- In₂Ni₉V [P4/mmm]: DFT-r2SCAN real permittivity ε′ at 633 nm -11, imaginary part of the dielectric function at 633 nm 27
- AlZn₂Mg [P4/mmm]: DFT-r2SCAN real permittivity ε′ at 633 nm -34, imaginary part of the dielectric function at 633 nm 33
- tetragonal pentavanadium trisilicide: DFT-r2SCAN real permittivity ε′ at 633 nm 0.71, imaginary part of the dielectric function at 633 nm 21
- Sr2Pt4AgZn3 [P-4m2]: DFT-r2SCAN real permittivity ε′ at 633 nm -4.0, imaginary part of the dielectric function at 633 nm 16
- MgZr2Al [P4/mmm]: DFT-r2SCAN real permittivity ε′ at 633 nm -1.3, imaginary part of the dielectric function at 633 nm 20
- CaLa2Cu3 [P4/mmm]: DFT-r2SCAN real permittivity ε′ at 633 nm -1.3, imaginary part of the dielectric function at 633 nm 11
- NiCaAs₂ [P4/nmm]: DFT-r2SCAN real permittivity ε′ at 633 nm -8.9, imaginary part of the dielectric function at 633 nm 8.5
- Sc2Ni6C [P4/mmm]: DFT-r2SCAN real permittivity ε′ at 633 nm -5.6, imaginary part of the dielectric function at 633 nm 25
- TiCuGe [Pnma]: DFT-r2SCAN real permittivity ε′ at 633 nm 4.0, imaginary part of the dielectric function at 633 nm 19
- SrLaMg2Rh [P4/mmm]: DFT-r2SCAN real permittivity ε′ at 633 nm 1.8, imaginary part of the dielectric function at 633 nm 9.6
- AgCu₃La₂ [Fmmm]: DFT-r2SCAN real permittivity ε′ at 633 nm -11, imaginary part of the dielectric function at 633 nm 6.6
- Y2CoZn [P4/mmm]: DFT-r2SCAN real permittivity ε′ at 633 nm 1.6, imaginary part of the dielectric function at 633 nm 14
- Ca3AuSn3Ge2 [P-62m]: DFT-r2SCAN real permittivity ε′ at 633 nm -2.8, imaginary part of the dielectric function at 633 nm 21
- Ac₃GeSe₂ [Immm]: r2SCAN+rVV10 real permittivity ε′ at 633 nm 4.2, imaginary part of the dielectric function at 633 nm 5.6
- Rh₃ZrHf₂ [P4/mmm]: DFT-r2SCAN real permittivity ε′ at 633 nm -2.0, imaginary part of the dielectric function at 633 nm 13
- In₂RhCa₈ [C2/m]: DFT-r2SCAN real permittivity ε′ at 633 nm -5.7, imaginary part of the dielectric function at 633 nm 14